PET-OMAD-S+D3(BJ) (machine-learned potential) predicts that CuAuI2 (space group P-4m2) has a formation energy referenced to the F$\bar{4}$3m phases of CuI and AuI of 4.652 meV/atom.